Computed values

We ran r2SCAN+D3(BJ) on H₅P₃O₁₀ in P-1 and found that its computed VBM–CBM gap is 6.49 eV.
We ran GGA-PBE on GeSi₂N₄ in Pm and found that its lattice parameter a is 7.785 Å, its length of lattice vector b is 2.984 Å and its lattice constant c is 7.814 Å.
We ran vdW-DF2 on a (110) slab of LiPS₃ in C2/m (11.3 Å slab) and found that its E_vac − E_CBM is 4.34 eV.
In experiments on VOCl (Pmmn), the formation enthalpy is -607 kJ/mol (298.15 K). When VOCl in Pmmn is calculated with DFT-LDA (remark: doubtful: it includes the strain energy of another functional's geometry), the formation energy per atom is -2.03 eV/atom.
When a (110) slab of chalcopyrite ZnSnSb₂ (4.4 Å slab) is calculated with DFT-LDA, the mean nearest-neighbour distance is 2.626 Å, the vertical distance between the film's topmost and bottommost nuclei is 2.953 Å and the smallest interatomic separation is 2.560 Å.
When CoNiSe4 in P2/m is calculated with GGA-PBEsol, the smallest interatomic separation is 2.352 Å.
When IrAgTe₄ in P2₁/c is calculated with PET-MAD-S 1.6 (machine-learned potential), the volume is 25.9 Å³/atom.
When C at the N position (next to 4 In, 1 Sc and 1 Y) in YScInN₃ in I4mm (substitution level 1/15) is calculated with r2SCAN meta-GGA, the total magnetization of the cell is 1 Bohr magnetons and the maximum local spin moment is 0.522 Bohr magnetons.
We ran vdW-DF-cx on a neutral Si monovacancy (next to 1 Ge and 3 Sn) in ordered Si₀.₅Ge₀.₃₇₅Sn₀.₁₂₅ in P3m1 (32-atom cell, chemical potentials of the pure elements) (remark: doubtful: it includes the strain energy of another functional's geometry) and found that its ΔE_f is 0.83 eV.
We ran r2SCAN+rVV10 on MnFeV₂O₇ in C2 and found that its maximum local spin moment is 3.970 Bohr magnetons.
When ordered Mg₀.₅Zn₀.₅SnO₂ in P4/mmm is calculated with MACE-MPA-0 (machine-learned potential), the formation energy per atom is -1.26 eV/atom.
In experiments on Bi2Te3 (R-3m), the smallest direct gap is 0.18 eV. We ran PBEsol+D3(BJ) on Bi₂Te₃ in R-3m and found that its computed minimum direct band gap is 0.260 eV.
We ran GGA-PBEsol on a (010) slab of InGaAlP₃ in Imm2 (4.0 Å slab) and found that its E_vac − E_CBM is 3.88 eV.
We ran GGA-PBE on ordered Al₀.₅In₀.₅GaZnO₄ in C2/m and found that its volume is 11.3 Å³/atom.
We ran DFT-LDA on a sheet of SnMoS₄ in Cm (layer count 1) and found that its work function Φ is 6.05 eV.
We ran GGA-PBEsol on FeCoNi2 in Cm and found that its volume is 10.6 Å³/atom.
We ran r2SCAN meta-GGA on LaNi₂Ge₂ in I4/mmm and found that its D(E) averaged from about 0.2 eV below to about 0.2 eV above E_F is 0.726 states/eV per atom.
When a neutral B-on-As antisite in BAs in I-4m2 (biaxially strained by -0.8% in the (001) plane, cell of 32 atoms) is calculated with mBJ (remark: doubtful: the moment doesn't fit the electron count, so bands are partly filled on this k-mesh), the total magnetization of the cell is 0.593 Bohr magnetons and the maximum local spin moment is 0.046 Bohr magnetons.
When a (10-10) slab of NiMn in R-3m (7.7 Å slab) is calculated with GGA-PBEsol (remark: doubtful), the D(E) averaged from about 0.2 eV below to about 0.2 eV above E_F is 1.863 states/eV per atom.
We ran r2SCAN+rVV10 on the (010) surface of ScCu3In2O6 in C2/m (9.8 Å film) and found that its ionization energy is 4.37 eV.
When I substituting for S in orthorhombic GeS in Pnma (1 in 16) is calculated with rVV10, the substitutional energy is 1.12 eV.
When a (001) slab of Ti₂Cu in I4/mmm (15.9 Å slab) is calculated with GGA-PBEsol, the work function Φ is 4.06 eV.
When ordered Sn₀.₅Ge₀.₅ in R-3m is calculated with GGA-PBE (remark: doubtful), the D(E) averaged from about 0.2 eV below to about 0.2 eV above E_F is 0.056 states/eV per atom.
When a sheet of ordered Hf₀.₇₅Zr₀.₂₅SnTe₄ is calculated with GGA-PBEsol (remark: doubtful: it includes the strain energy of another functional's geometry), the formation energy per atom is -0.37 eV/atom.
We ran rev-vdW-DF2 on PbZnS₂ in R-3m (with -4.5% equibiaxial strain parallel to (0001) in the ordered crystal's frame) and found that its lattice parameter a is 3.749 Å and its lattice constant c is 47.95 Å.
When a (100) slab of BaCdPF in P4/nmm (8.6 Å slab) is calculated with HSE06@PBE, the computed minimum direct band gap is 1.818 eV.
When BaCr₂As₂ in I4/mmm is calculated with GGA-PBE (remark: not the ground state), the volume is 22.0 Å³/atom.
When Si₆CSn₂Ge₃ in Cm is calculated with r2SCAN meta-GGA (remark: doubtful: it includes the strain energy of another functional's geometry), the E_mix (ref. Si₆CSn₅ and Si₆CGe₅, both Cm) is 33.44 meV atom⁻¹.
In the lab, bulk CdS (P63mc) shows a band gap of 2.4 eV (295 K). We ran GGA-PBE on a (10-10) slab of wurtzite CdS (14.6 Å slab) and found that its computed VBM–CBM gap is 1.35 eV.
As measured, SnS2 (P-3m1) has a band gap of 2.27 eV (monolayer). We ran HSE06 hybrid DFT on a sheet of 1T-SnS₂ (4-layer) and found that its computed VBM–CBM gap is 2.23 eV.
We ran PBEsol+D3 on a sheet of rhombohedral Bi2Se3 in R-3m (2 layers) and found that its cleavage energy E_cl is 0.47 J m-2.
When As at the Si position in MnCoAlSi in F-43m (substitution level 1/8) is calculated with MACE-MPA-0 (machine-learned potential), the substitutional energy is 1.37 eV.